Calculated properties

gallium zinc oxide (amorphous, 2 Ga per 1 Zn), Zn atom (bonded to 4 O; 3.71 Å from the defect) at an O vacancy (charge +2; the missing O was bonded to 2 Ga and 1 Zn; nearest metals Zn at 2.6 Å, Zn at 3.0 Å, Ga at 3.1 Å, Ga at 3.2 Å and Ga at 3.6 Å) / LAK on r²SCAN geometries (remark: such values missed their lab check; a learned potential made the glass; the sign means little, as η is near 1) / ⁶⁷Zn quadrupolar coupling constant C_Q -12.3 MHz
indium zinc oxide (amorphous, 1 In per 1 Zn), Zn atom (bonded to 4 O; 3.97 Å from the defect) at an O vacancy holding one H (charge -1; as H on metal; the missing O was bonded to 1 In and 2 Zn; nearest metals Zn at 1.8 Å, In at 2.4 Å, Zn at 2.4 Å, In at 3.4 Å and Zn at 3.7 Å) / HSE06 on r²SCAN geometries (remark: such values missed their lab check; a learned potential made the glass; it may ionize in a larger cell; metals trap two of the electrons, and in HSE06 such forms are almost never as stable as charge +1) / ⁶⁷Zn quadrupolar coupling constant C_Q -25.8 MHz
gallium zinc oxide (amorphous, 1 Ga per 2 Zn), Zn atom (neighbours O at 1.87, 1.98, 1.99 and 2.22 Å; nearest metal Zn at 2.72 Å; 3.55 Å from the defect) at interstitial H (charge +1; as a hydroxyl; nearest metals Zn at 2.4 Å, Zn at 2.5 Å, Zn at 2.6 Å, Zn at 3.2 Å and Zn at 3.2 Å) / r2SCAN (remark: such values missed their lab check; a learned potential made the glass) / ⁶⁷Zn quadrupolar coupling constant C_Q 27.8 MHz / EFG asymmetry parameter η 0.69
a-InGaZnO (In:Ga:Zn = 1:2:1), Zn atom (bonded to 5 O; 3.45 Å from the defect) at interstitial H (charge -1; as H on metal; nearest metals Ga at 1.5 Å, Ga at 2.6 Å, Ga at 2.8 Å, Ga at 3.4 Å and Zn at 3.4 Å) / HSE06 on r²SCAN geometries (remark: such values missed their lab check; a learned potential made the glass; usually not the lowest form at this charge; includes a lasting rearrangement of the glass) / ⁶⁷Zn quadrupolar coupling constant C_Q 24.7 MHz